First-principles data

Within optPBE-vdW, BaPdS2 in Cmcm, #63 is found to have a ΔEf of -1.4 eV atom⁻¹.
Within r2SCAN+rVV10, ordered GeSe0.5Te0.5 in Pmc21, #26 is found to have a ΔEf of -0.1 eV atom⁻¹.
Within GAM, BaGeAs2 in I-42d (remark: doubtful: it includes the strain energy of another functional's geometry) is found to have a ΔEf of -0.4 eV atom⁻¹.
CoAsS in Pca21 was studied in PBEsol, where its ΔEf equals -0.6 eV atom⁻¹.
Within r2SCAN+SOC, Mo2AsS2 in P21/m (remark: doubtful: it includes the strain energy of another functional's geometry) is found to have a ΔEf of -0.7 eV atom⁻¹.
InRu4Sc5 in P4/mmm, #123 was studied in r2SCAN+D3(BJ)-ATM, where its ΔEf equals -0.6 eV atom⁻¹.
Within PET-MAD-S 1.6 (machine-learned potential), AsSc2Te in P63/mmc, #194 is found to have a ΔEf of -1.6 eV atom⁻¹.
MgIn6Sn2 in P-3m1 was studied in optB88-vdW (remark: doubtful: it includes the strain energy of another functional's geometry), where its ΔEf equals 0.0 eV atom⁻¹.
Ag2CdS4Si in I-42m, #121 was studied in r2SCAN, where its ΔEf equals -0.6 eV atom⁻¹.
Ir2SnU2 in P4/mbm, #127 was studied in PBEsol, where its ΔEf equals -0.4 eV atom⁻¹.
Within r2SCAN, Au3Mg8Sn2 in Cmmm, #65 is found to have a ΔEf of -0.4 eV atom⁻¹.
Within r2SCAN, Mo3PdSe8 in R-3, #148 is found to have a ΔEf of -0.3 eV atom⁻¹.
HfZr3Ir4Sn4 in Pm was studied in LDA (remark: doubtful: it includes the strain energy of another functional's geometry), where its ΔEf equals -0.6 eV atom⁻¹.
Within PBEsol, Cu2PS4 in I-42m, #121 is found to have a ΔEf of -0.3 eV atom⁻¹.
Cu2RhTi in I4/mmm, #139 was studied in rMS-RPBEl (remark: doubtful: it includes the strain energy of another functional's geometry), where its ΔEf equals -0.4 eV atom⁻¹.
As measured, GeO2 (phase not stated) has a formation enthalpy of -537.5 kJ/mol (298 K). Within r2SCAN+D3(BJ), cristobalite-type GeO2 in P41212, #92 (remark: doubtful: it includes the strain energy of another functional's geometry) is found to have a ΔEf of -1.7 eV atom⁻¹.
rock-salt SY in Fm-3m, #225 was studied in r2SCAN+SOC (remark: doubtful: it includes the strain energy of another functional's geometry), where its ΔEf equals -2.3 eV atom⁻¹.
As6La5Y in C2/m, #12 was studied in PBEsol, where its ΔEf equals -1.5 eV atom⁻¹.
Within SCAN+rVV10, Cr3Pt12V in Im-3m, #229 (remark: doubtful: it includes the strain energy of another functional's geometry) is found to have a ΔEf of -0.5 eV atom⁻¹.
Sb3ScSe4Te2 in Pm, #6 was studied in SevenNet-0+D3(BJ) (machine-learned potential), where its ΔEf equals -0.6 eV atom⁻¹.
BPt2Rh in Pmmn, #59 was studied in HSE06 (remark: doubtful: it includes the strain energy of another functional's geometry), where its ΔEf equals -0.3 eV atom⁻¹.
Within MACE-MPA-0 (machine-learned potential), GaInLa3Pt3Sn in Pm, #6 is found to have a ΔEf of -1.0 eV atom⁻¹.
BiCl4SeTe in P-1, #2 was studied in rev-vdW-DF2, where its ΔEf equals -0.8 eV atom⁻¹.
Within LDA, AuPdSi2Sr in I-4m2, #119 (remark: doubtful: it includes the strain energy of another functional's geometry) is found to have a ΔEf of -0.7 eV atom⁻¹.
Within optB86b-vdW, ordered In0.375Ga0.125Al0.5As in Pm, #6 is found to have a ΔEf of -0.3 eV atom⁻¹.
Within HSE06, CCrGaNb in P63mc, #186 (remark: doubtful: it includes the strain energy of another functional's geometry) is found to have a ΔEf of -0.1 eV atom⁻¹.
Within optPBE-vdW, Cu3MgZn2 in P63/mmc, #194 (remark: doubtful: it includes the strain energy of another functional's geometry) is found to have a ΔEf of -0.1 eV atom⁻¹.
Cu2HgSSe3Si in Cm, #8 was studied in MS-PBEl (remark: doubtful: it includes the strain energy of another functional's geometry), where its ΔEf equals -0.2 eV atom⁻¹.
Within LDA, Al5Co2Ni2Rh in Amm2, #38 (remark: doubtful: it includes the strain energy of another functional's geometry) is found to have a ΔEf of -0.7 eV atom⁻¹.
Within BEEF-vdW, ordered Zr0.5Ti0.5MoC2 in C2/m, #12 (remark: doubtful: it includes the strain energy of another functional's geometry) is found to have a ΔEf of -0.5 eV atom⁻¹.
AsSSc3 in P21/m, #11 was studied in r2SCAN+rVV10 (remark: doubtful: it includes the strain energy of another functional's geometry), where its ΔEf equals -1.5 eV atom⁻¹.
Within PET-OMAD-S (machine-learned potential), Ti5ZnSb2 in I4/mcm is found to have a ΔEf of -0.5 eV atom⁻¹.